Simulation summary

formula & space group & case & theory & result \\
\hline
MoSTe & Imm2 & atomically thin sheet, 1 layer & r2SCAN+rVV10 & conduction band minimum below the vacuum level 4.1 eV \\
Ga$_6$PAs$_5$ & Cm & (010)-oriented surface, 11.9 Å film & PBEsol & surface energy σ 0.7 J m-2 \\